Calculated properties

- MoSi₃C₄ (space group P3m1): rev-vdW-DF2 (remark: doubtful: the average over energy may be far from the value at the Fermi level itself, and can even change the other way) electronic density of states near the Fermi level (within about 0.4 eV) 0.306 states/eV per atom
- Si7C (space group P-43m): revTPSS electronic density of states near the Fermi level (within about 0.4 eV) 0.091 states/eV per atom
- Pt₄Pd₂Ge₃ (space group Amm2): AM05 electronic density of states near the Fermi level (within about 0.4 eV) 0.228 states/eV per atom
- MoNbTe₄ (space group P-6m2), neutral native Mo interstitial (Moᵢ), 24-atom cell: r2SCAN+SOC (remark: doubtful) electronic density of states near the Fermi level (within about 0.4 eV) 0.324 states/eV per atom
- copper(II) oxide (CuO) (space group P4₂/mmc): PBEsol electronic density of states near the Fermi level (within about 0.4 eV) 0.563 states/eV per atom
- Mg₂Li (space group P-3m1), Pb substituting for Mg (Pb_{Mg}) (next to 12 Mg), 1 in 16: r2SCAN+D3(BJ) (remark: doubtful) electronic density of states near the Fermi level (within about 0.4 eV) 0.361 states/eV per atom
- ZrHf₃C₂N₂ (space group Pmm2): LDA electronic density of states near the Fermi level (within about 0.4 eV) 0.203 states/eV per atom
- WTiTe4 (space group P-6m2), Bi substituting for Te (next to 3 Ti), 25% Bi: rev-vdW-DF2 (remark: doubtful: the average over energy may be far from the value at the Fermi level itself, and can even change the other way) electronic density of states near the Fermi level (within about 0.4 eV) 0.425 states/eV per atom
- HfTi2N3 (space group P-3m1), Nb substituting for Hf, 1 in 4: PBE electronic density of states near the Fermi level (within about 0.4 eV) 0.391 states/eV per atom
- Al₂PtLi (space group Fm-3m), neutral antisite Al on the Li sublattice (Al_{Li}), 32-atom cell: PBEsol electronic density of states near the Fermi level (within about 0.4 eV) 0.209 states/eV per atom
- Mo₃SnS₈ (space group P-6m2), neutral S monovacancy (V_{S}) (site 3 of 4), 36-atom cell: optB88-vdW electronic density of states near the Fermi level (within about 0.4 eV) 0.179 states/eV per atom
- Pt₂TiZrSi₄ (space group Pm), neutral Zr monovacancy (V_{Zr}), 32-atom cell: PBE (remark: doubtful: the average over energy may be far from the value at the Fermi level itself, and can even change the other way) electronic density of states near the Fermi level (within about 0.4 eV) 0.433 states/eV per atom
- MoW3Te8 (space group Pm), As substituting for Te (site 1 of 8), 12.5% As: PBE+D3(BJ) electronic density of states near the Fermi level (within about 0.4 eV) 0.335 states/eV per atom
- Al₂NiCo (space group P4/mmm): PBE electronic density of states near the Fermi level (within about 0.4 eV) 0.515 states/eV per atom, spin polarization near EF -0.06 %, largest local spin magnetic moment μ_spin 0.566 μB
- SnSi2Ge3 (space group P3m1): LDA electronic density of states near the Fermi level (within about 0.4 eV) 0.079 states/eV per atom
- Cr₂PbSnO₈ (space group Immm): LDA electronic density of states near the Fermi level (within about 0.4 eV) 0.341 states/eV per atom, spin polarization near EF 97.54 %, largest local spin magnetic moment μ_spin 1.964 μB
- ZrMoS3Te (space group P3m1): PBE (remark: doubtful) electronic density of states near the Fermi level (within about 0.4 eV) 0.206 states/eV per atom
- Si4GeC3 (space group P-43m), N substituting for C, 16.7% N: PBE electronic density of states near the Fermi level (within about 0.4 eV) 0.077 states/eV per atom
- NiCo₂Fe (space group P4/mmm): PBE electronic density of states near the Fermi level (within about 0.4 eV) 0.879 states/eV per atom, spin polarization near EF -52.25 %, largest local spin magnetic moment μ_spin 2.776 μB
- ZrZn₄P₂As₂ (space group P4/mmm), Te substituting for As (Te_{As}) (4-fold site), 25% Te: PBE electronic density of states near the Fermi level (within about 0.4 eV) 0.192 states/eV per atom
- Nb₂TaCN₂ (space group P3m1), neutral Ta monovacancy (V_{Ta}), 24-atom cell: PBEsol electronic density of states near the Fermi level (within about 0.4 eV) 0.326 states/eV per atom
- Cr₂Mo₂CN₃ (space group P3m1): TPSS electronic density of states near the Fermi level (within about 0.4 eV) 0.497 states/eV per atom
- PtPdTe₂Se₂ (space group P3m1), S substituting for Se (S_{Se}) (next to 3 Pt), 12.5% S: PBEsol electronic density of states near the Fermi level (within about 0.4 eV) 0.389 states/eV per atom
- Ti₂CN (space group P4/mmm): AM05 electronic density of states near the Fermi level (within about 0.4 eV) 0.298 states/eV per atom
- WNbSSe₃ (space group P3m1), Mo substituting for W (Mo_{W}), 1 in 4: vdW-DF-C09 (remark: doubtful) electronic density of states near the Fermi level (within about 0.4 eV) 0.397 states/eV per atom
- PbGe (space group F-43m), Sb substituting for Ge, 1 in 16: PBE electronic density of states near the Fermi level (within about 0.4 eV) 0.207 states/eV per atom
- Ru₃LaB₂ (space group P6/mmm): PBEsol electronic density of states near the Fermi level (within about 0.4 eV) 0.731 states/eV per atom
- TaMoSe4 (space group P-6m2): optB86b-vdW electronic density of states near the Fermi level (within about 0.4 eV) 0.363 states/eV per atom
- Sn₂CuAu (space group P3m1): WC (remark: doubtful) electronic density of states near the Fermi level (within about 0.4 eV) 0.322 states/eV per atom
- Os₈ScLu₃ (space group P3m1): PBE electronic density of states near the Fermi level (within about 0.4 eV) 0.925 states/eV per atom, mixing energy relative to LuOs₂ and ScOs₂ in the P63/mmc structure 0.941 meV atom⁻¹
- CuAuNi₂Fe₂ (space group Pm): PBE electronic density of states near the Fermi level (within about 0.4 eV) 0.886 states/eV per atom, spin polarization near EF -57.98 %, largest local spin magnetic moment μ_spin 2.692 μB
- Co2PtNiSi4 (space group Pm): r²SCAN electronic density of states near the Fermi level (within about 0.4 eV) 0.236 states/eV per atom